First-principles data

compound  case  method  remark  transition-state destabilisation relative to the clean surface, both energies referenced to the gas (positive = less stable) [eV]
H2(ad) → 2 H(ad) on the dmpd-precovered Ru(10-15) surface, 1.8 dmpd per nm²  1.69 nm² cell, dmpd: 2,4-dimethylpentadienyl  RPBE//rev-vdW-DF2  the clean surface's cell may differ in width  -0.03